surface reaction SiF$_2$N(CH$_3$)$_2$* → SiFN(CH$_3$)$_2$* + F* over ZrSi$_2$(021), Si-terminated, axes c < a < b by harmonic transition-state theory on rev-vdW-DF2 (remark: this method missed its lab check on barriers) -> log10 of the rate constant of the forward reaction in s⁻¹ at 200 °C 0.2, log10 of the rate constant of the forward reaction in s⁻¹ at 300 °C 2.3, log10 of the rate constant of the forward reaction in s⁻¹ at 400 °C 3.8, log10 of the reverse rate constant in s⁻¹ at 300 °C, per site at unit coverages 3.1
the reaction CH3N(CH2)CH2CH(CH3)O* → CH3NCH2CH(CH3)O* + CH2* on Al/Cu-terminated θ-CuAl2(101) by harmonic transition-state theory on optB88-vdW//rev-vdW-DF2 (remark: the same calculation in rev-vdW-DF2 missed its lab check on barriers; the surface itself rearranges) -> log10 of the rate constant of the forward reaction in s⁻¹ at 200 °C 2.2, log10 of the rate constant of the forward reaction in s⁻¹ at 300 °C 4.3, log10 of the rate constant of the forward reaction in s⁻¹ at 400 °C 5.7
the reaction ZrCp2Cl2* + H* → ZrCpCl2* + CpH* on Al-terminated D023-ZrAl3(110) by harmonic transition-state theory on rev-vdW-DF2 (remark: this method missed its lab check on barriers; a lower path, on which other bonds change too, may exist; only an estimate, as no saddle converged) -> common logarithm of the rate constant of the forward reaction in s⁻¹ per site, at 200 °C and unit coverages -2.9, common logarithm of the rate constant of the forward reaction in s⁻¹ per site, at 300 °C and unit coverages -0.2, common logarithm of the rate constant of the forward reaction in s⁻¹ per site, at 400 °C and unit coverages 1.8, log10 of the reverse rate constant in s⁻¹ at 300 °C, per site at unit coverages -2.3
surface reaction CH$_2$CH(CH$_2$)NC(CH$_2$)NC(CH$_2$)CH$_2$(a) → CH$_2$C(CH$_2$)NC(CH$_2$)N(a) + CH$_2$CHCH$_2$(a) on NiSi(010) terminated by both Ni and Si atoms (cell with b < a < c) by harmonic transition-state theory on optB88-vdW//rev-vdW-DF2 (remark: the same calculation in rev-vdW-DF2 missed its lab check on barriers) -> log10 of the rate constant of the forward reaction in s⁻¹ at 200 °C 4.4, log10 of the rate constant of the forward reaction in s⁻¹ at 300 °C 6.0, log10 of the rate constant of the forward reaction in s⁻¹ at 400 °C 7.2
the reaction Ru(hfac)2(CO)2* → Ru(hfac)(CO)2* + hfac* on Ru(0001), hfac: hexafluoroacetylacetonate by harmonic transition-state theory on r²SCAN+rVV10//rev-vdW-DF2 (remark: the same calculation in rev-vdW-DF2 missed its lab check on barriers; the saddle is mainly another motion than the bond's breaking) -> log10 of the rate constant of the forward reaction in s⁻¹ at 200 °C -0.5, log10 of the rate constant of the forward reaction in s⁻¹ at 300 °C 2.1, log10 of the rate constant of the forward reaction in s⁻¹ at 400 °C 3.9, log10 of the reverse rate constant in s⁻¹ at 300 °C, per site at unit coverages -14.3, log10 of the probability of reaction per surface impingement from the gas at 300 °C 0.0
the reaction CH3OH* → CH2OH* + H* on Mo(110) precovered with 1.1 PhMe per nm², 1.75 nm² cell by harmonic transition-state theory on optB88-vdW//rev-vdW-DF2 (remark: the same calculation in rev-vdW-DF2 missed its lab check on clean surfaces' barriers) -> log10 of the rate constant of the forward reaction in s⁻¹ at 200 °C 5.1, log10 of the rate constant of the forward reaction in s⁻¹ at 300 °C 6.3, log10 of the rate constant of the forward reaction in s⁻¹ at 400 °C 7.1, log10 of the reverse rate constant in s⁻¹ at 300 °C, per site at unit coverages 3.4
reaction TiF$_4$* → TiF$_3$* + F* on Al-terminated Al$_3$Ti(110) precovered with 15.0 F per nm², slab area 1.4 × 10⁻¹⁴ cm² per cell by harmonic transition-state theory on RPBE//rev-vdW-DF2 (remark: the surface itself rearranges; an adsorbed state may be short-lived; the layer has a lower arrangement that the search missed; the layer rearranges into a higher form than its reference, and a lower one may exist; may include a further rebuilding of the surface; a lower path, on which other bonds change too, may exist; only an estimate, as no saddle converged; may be too fast, as any rise to the separated fragments isn't counted; the reactant is unbound in this method, so this means little) -> log10 of the rate constant of the forward reaction in s⁻¹ at 200 °C -23.6, log10 of the rate constant of the forward reaction in s⁻¹ at 300 °C -17.4, log10 of the rate constant of the forward reaction in s⁻¹ at 400 °C -13.1
CH$_2$OH* dissociation to HCHO* + H* on the RuAl(110) surface exposing both Al and Ru by harmonic transition-state theory on optB88-vdW//rev-vdW-DF2 (remark: the same calculation in rev-vdW-DF2 missed its lab check on barriers) -> log10 of the rate constant of the forward reaction in s⁻¹ at 200 °C 7.5, log10 of the rate constant of the forward reaction in s⁻¹ at 300 °C 8.6, log10 of the rate constant of the forward reaction in s⁻¹ at 400 °C 9.4, log10 of the reverse rate constant in s⁻¹ at 300 °C, per site at unit coverages -0.2
reaction TiI4* + SiCl3* → TiI3* + SiCl3I* on Si-terminated C49-TiSi2(021) (axes a < c < b) by harmonic transition-state theory on r²SCAN+rVV10//rev-vdW-DF2 (remark: the same calculation in rev-vdW-DF2 missed its lab check on barriers; the surface itself rearranges; the barrier may be too low, as DFT didn't follow the whole path) -> common logarithm of the rate constant of the forward reaction in s⁻¹ per site, at 200 °C and unit coverages -4.8, common logarithm of the rate constant of the forward reaction in s⁻¹ per site, at 300 °C and unit coverages -1.7, common logarithm of the rate constant of the forward reaction in s⁻¹ per site, at 400 °C and unit coverages 0.5, log10 of the reverse rate constant in s⁻¹ at 300 °C, per site at unit coverages 6.5
H-loss step CH$_3$CCHCCH* → CH$_2$CCHCCH* + H* on the ScSi(010) slab (Sc/Si-terminated, bulk cell edges c < a < b) by harmonic transition-state theory on rev-vdW-DF2 (remark: this method missed its lab check on barriers) -> log10 of the rate constant of the forward reaction in s⁻¹ at 200 °C 5.6, log10 of the rate constant of the forward reaction in s⁻¹ at 300 °C 6.8, log10 of the rate constant of the forward reaction in s⁻¹ at 400 °C 7.6, log10 of the reverse rate constant in s⁻¹ at 300 °C, per site at unit coverages 7.0
CHCHCHCHC* → CCHCHCHC* + H* on Pt(111) by harmonic transition-state theory on r²SCAN+rVV10//rev-vdW-DF2 (remark: the same calculation in rev-vdW-DF2 missed its lab check on barriers) -> log10 of the rate constant of the forward reaction in s⁻¹ at 200 °C 8.8, log10 of the rate constant of the forward reaction in s⁻¹ at 300 °C 9.7, log10 of the rate constant of the forward reaction in s⁻¹ at 400 °C 10.3, log10 of the reverse rate constant in s⁻¹ at 300 °C, per site at unit coverages 6.4
the reaction Ir(EtCp)(cod)* + O* → Ir(cyclo[CH2CH2CHCHCH2CHCHCH])(EtCp)* + OH* on Ir(100), cod: 1,5-cyclooctadiene by harmonic transition-state theory on rev-vdW-DF2 (remark: this method missed its lab check on barriers) -> common logarithm of the rate constant of the forward reaction in s⁻¹ per site, at 200 °C and unit coverages 3.2, common logarithm of the rate constant of the forward reaction in s⁻¹ per site, at 300 °C and unit coverages 4.9, common logarithm of the rate constant of the forward reaction in s⁻¹ per site, at 400 °C and unit coverages 6.1